Calculations on a surface Ru atom (bonded to 9 Ru, and to N of the adsorbate; level with the adsorbate-free surface's top heavy atom; one of 2 alike) beside the adsorbed product of the step SiMe3(NMe2) → SiMe3* + NMe2* on uncovered (0001) face of ruthenium (surface concentration Γ = 0.99 nm⁻²) with r2SCAN+rVV10 (remark: the product may have lower forms) yield a minimum Ru–Ru bond length of 2.56 angstrom, a longest Ru-Ru bond distance of 2.77 angstrom and a Ru–N bond length to the adsorbate of 2.15 angstrom.